compound, space group, theory, spin-orbit-induced spin splitting in the valence band [meV], linear spin-splitting coefficient for holes [eV Å], conduction band spin-splitting energy [meV], spin-splitting parameter α of the conduction band [eV Å]
trilithium diindium tris(phosphate) (Li3In2(PO4)3), "P2_1/c, monoclinic", r2SCAN+SOC, 0.00, 0.00, 0.00, 0.00